DD-PBE0 run on Ga2Se2Te (I41md, tetragonal), +0.5% isotropic strain within the (100) plane finished: calculated energy band gap = 2.58 eV
LDA run on Hg2Cd6S7Se (P3m1, trigonal), -1% isotropic strain within the (11-20) plane finished: calculated energy band gap = 0.34 eV
r²SCAN+D3(BJ) run on C3IN (P21/m, monoclinic), at the lattice parameters of C3BrN finished: calculated energy band gap = 2.93 eV
r²SCAN0 run on ZrSn2S4Se2 (C2/m, monoclinic), ε_biax = +3% in the (001) plane, all other strains zero finished: calculated energy band gap = 1.97 eV